Calculated properties

DFT (r2SCAN) run on Si (Fd3̄m), ordered alloy with germanium at a site fraction x = 1/16 on the silicon sublattice, Si₁₅Ge (F4̄3m), uncharged cell, pure shear stress on (111) along [112̄], other stresses zero finished: length of the most stretched Si–Ge bond at 34.1% shear strain = 2.464 Å, length of the most stretched Si–Ge bond at 35% shear strain = 2.466 Å, length of the most stretched Si–Ge bond at 38.5% shear strain = 2.476 Å, length of the most stretched Si–Ge bond at 42% shear strain = 2.493 Å, length of the most stretched Si–Ge bond at 45.5% shear strain = 2.508 Å